{"compound": "Na2InPuF8", "space_group": "No. 47", "method": "r2SCAN meta-GGA", "Pu-site μ_spin magnitude (incl. SOC) [μB]": 4.29, "total ms (with SOC) [μB per formula unit]": 4.85}
{"compound": "Ti5NbNi4", "space_group": "No. 123", "method": "r2SCAN meta-GGA", "CIE L*": 75, "a* value": 5, "colour coordinate b*": -1, "chroma C*": 5}
{"compound": "CaLaAuTe3", "space_group": "No. 11", "method": "r²SCAN+rVV10", "heat of formation [eV atom⁻¹]": -1.4}
{"compound": "SrPt2ZnGa", "space_group": "No. 119", "method": "r2SCAN meta-GGA", "magnitude of CQ(Zn) [MHz]": 4.38, "position of the highest-frequency peak in the zinc NQR spectrum [MHz]": 1.31, "EFG Vzz (Ga) [×10²¹ V/m²]": -0.96, "η of the EFG at Ga": 0.00, "magnitude of CQ(Ga) [MHz]": 3.96, "position of the highest-frequency peak in the gallium NQR spectrum [MHz]": 1.98}